Within WC, HfTaTi₂Ge₄Si₄ (C222) (remark: doubtful: it includes the strain energy of another functional's geometry) is found to have a mixing enthalpy with respect to F222 HfTiGe₂Si₂ and F222 TaTiGe₂Si₂ of -5.646 meV per atom.